Simulation summary

YSc$_{2}$N$_{3}$ (P$\bar{3}$m1, no. 164) by MACE-MPA-0 (machine-learned potential) (remark: without LO-TO splitting) => top zone-centre optical mode 626 cm-1
Sn$_{4}$Ge$_{9}$C$_{3}$ (P3m1, no. 156) by DFT-r2SCAN (remark: without LO-TO splitting) => top zone-centre optical mode 626 cm-1
CoRuAl2 (P4/mmm), +3% uniaxial strain along [001] by DFT-PBEsol (remark: without LO-TO splitting) => top zone-centre optical mode 365 cm-1
Ge$_{3}$C (P6$_{3}$mc, no. 186) by DFT-r2SCAN (remark: without LO-TO splitting) => top zone-centre optical mode 641 cm-1